First-principles data

* amorphous oxide with a metal composition of In:Ga:Zn = 3:1:2, In atom (with a share of the trapped electrons; neighbours O at 2.08, 2.12, 2.19, 2.20 and 2.34 Å; nearest metal Ga at 3.07 Å; 2.19 Å from the defect) at an O vacancy with one H 4.4 Å away (charge -1; as H on metal; the missing O was bonded to 3 In; the metals nearest to the vacant site are In at 1.5 Å, In at 2.2 Å, Ga at 2.5 Å, In at 2.7 Å and In at 3.5 Å): r2SCAN (remark: a learned potential made the glass; it may ionize in a larger cell; metals trap two of the electrons, and in HSE06 such forms are almost never as stable as charge +1; includes a lasting rearrangement of the glass) s-electron gain inside the atomic sphere vs. the same atom with no defect 0.05
* reduced-density amorphous InGaZnO4 (ρ = 5.24 g cm⁻³), In atom (with a share of the trapped electrons; neighbours O at 2.09, 2.19, 2.21 and 2.57 Å; nearest metal In at 2.74 Å; 1.56 Å from the defect) at an O vacancy with one H 3.9 Å away (charge -1; as H on metal; the missing O was bonded to 2 In and 1 Ga; the metals nearest to the vacant site are In at 1.6 Å, In at 2.0 Å, In at 2.9 Å, In at 3.5 Å and Ga at 3.5 Å): r2SCAN (remark: a learned potential made the glass; metals trap two of the electrons, and in HSE06 such forms are almost never as stable as charge +1) s-electron gain inside the atomic sphere vs. the same atom with no defect 0.12
* amorphous In-Ga-Zn oxide (In:Ga:Zn = 1:4:1), Zn atom (with a share of the trapped electrons; neighbours O at 1.95, 1.98 and 2.02 Å; nearest metal In at 2.63 Å; 2.2 Å from the defect) at an O vacancy holding one H (charge -1; as H on metal; the missing O was bonded to 1 In, 1 Ga and 1 Zn; nearest metals Ga at 1.7 Å, In at 2.0 Å, Zn at 2.2 Å, Ga at 3.2 Å and Ga at 3.7 Å): r2SCAN (remark: a learned potential made the glass; metals trap two of the electrons, and in HSE06 such forms are almost never as stable as charge +1) s-electron gain inside the atomic sphere vs. the same atom with no defect 0.06
* amorphous oxide with a metal composition of In:Ga:Zn = 1:3:6, In atom (with a share of the trapped electrons; neighbours O at 2.12, 2.42 and 2.55 Å; H at 1.90 Å; nearest metal Ga at 2.74 Å; 1.69 Å from the defect) at an O vacancy with one H 2.4 Å away (charge -1; as H on metal; the missing O was bonded to 2 In, 1 Ga and 1 Zn; the metals nearest to the vacant site are In at 1.7 Å, Ga at 1.9 Å, Zn at 2.3 Å, In at 2.6 Å and Zn at 3.4 Å): r2SCAN (remark: a learned potential made the glass; it may ionize in a larger cell; metals trap two of the electrons, and in HSE06 such forms are almost never as stable as charge +1) s-electron gain inside the atomic sphere vs. the same atom with no defect 0.19
* amorphous In2O3, In atom (with a share of the trapped electrons; neighbours O at 2.16, 2.19, 2.24, 2.28 and 2.30 Å; nearest metal In at 3.06 Å; 2.09 Å from the defect) at an O vacancy with one H 2.8 Å away (charge -1; as H on metal; the missing O was bonded to 4 In; the metals nearest to the vacant site are In at 1.8 Å, In at 2.1 Å, In at 2.1 Å, In at 2.6 Å and In at 3.7 Å): r2SCAN (remark: a learned potential made the glass; it may ionize in a larger cell; metals trap two of the electrons, and in HSE06 such forms are almost never as stable as charge +1) s-electron gain inside the atomic sphere vs. the same atom with no defect 0.05
* amorphous Ga-Zn oxide (Ga:Zn = 1:1), Zn atom (with a share of the trapped electrons; neighbours O at 1.93, 2.10 and 2.25 Å; nearest metal Ga at 2.35 Å; 5.42 Å from the defect) at interstitial H (charge -1; as a hydroxyl; nearest metals Zn at 2.5 Å, Ga at 2.6 Å, Ga at 2.6 Å, Zn at 2.7 Å and Zn at 2.9 Å): r2SCAN (remark: a learned potential made the glass; metals trap two of the electrons) s-electron gain inside the atomic sphere vs. the same atom with no defect 0.12
* amorphous Ga-Zn mixed oxide with a molar Ga-to-Zn ratio of 2:1, Zn atom (with a share of the trapped electrons; neighbours O at 1.92 and 2.06 Å; nearest metal Zn at 2.42 Å; 1.62 Å from the defect) at an O vacancy (charge 0; the missing O was bonded to 2 Ga and 2 Zn; nearest metals Zn at 1.6 Å, Zn at 1.6 Å, Ga at 1.9 Å, Ga at 2.5 Å and Ga at 3.5 Å): r2SCAN (remark: a learned potential made the glass) s-electron gain inside the atomic sphere vs. the same atom with no defect 0.12
* amorphous In-Ga-Zn oxide (In:Ga:Zn = 1:2:1), In atom (with a share of the trapped electrons; neighbours O at 2.07, 2.14 and 2.18 Å; nearest metal In at 2.84 Å; 3.03 Å from the defect) at interstitial H (charge -1; as a hydroxyl; nearest metals Ga at 2.3 Å, Ga at 2.3 Å, Zn at 2.8 Å, Zn at 3.0 Å and In at 3.0 Å): r2SCAN (remark: a learned potential made the glass; metals trap two of the electrons, and in HSE06 such forms are almost never as stable as charge +1; includes a lasting rearrangement of the glass) s-electron gain inside the atomic sphere vs. the same atom with no defect 0.13